Computed values

* CuGaMg2Se4 (space group I-42m, tetragonal): r2SCAN+rVV10 formation energy -0.97 eV per atom
* Ni3In6Pb (space group Pmmn): DFT-r2SCAN formation energy -0.09 eV per atom
* BeNb36O96Sr5 (space group Pm, monoclinic): DFT-r2SCAN formation energy -2.95 eV per atom
* Eu2CdZn (space group P4/mmm): r2SCAN+rVV10 formation energy -0.34 eV per atom